scalar-relativistic r²SCAN gives an isolated pair of neutral Ta and Bi atoms (lowest electronic state found) an E_HOMO at R = 1 Å of -4.57 eV, an E_HOMO at R = 1.1 Å of -4.07 eV, an E_HOMO at R = 1.2 Å of -4.82 eV, an E_HOMO at R = 1.3 Å of -4.25 eV, an E_HOMO at R = 1.4 Å of -4.41 eV and an E_HOMO at R = 1.5 Å of -4.41 eV. scalar-relativistic r²SCAN predicts that a free pair of neutral tungsten and mercury atoms (lowest electronic state found) has an E_HOMO at R = 1 Å of -4.75 eV, an E_HOMO at R = 1.1 Å of -4.96 eV, an E_HOMO at R = 1.2 Å of -4.95 eV, an E_HOMO at R = 1.3 Å of -4.71 eV, an E_HOMO at R = 1.4 Å of -4.24 eV and an E_HOMO at R = 1.5 Å of -4.28 eV. scalar-relativistic r²SCAN gives a free pair of neutral oxygen and chlorine atoms (lowest electronic state found) an E_HOMO at R = 1.4 Å of -5.93 eV. scalar-relativistic r²SCAN predicts that a free pair of neutral sulfur and chlorine atoms (lowest electronic state found) has an E_HOMO at R = 1.6 Å of -4.92 eV and an E_HOMO at R = 1.8 Å of -5.54 eV.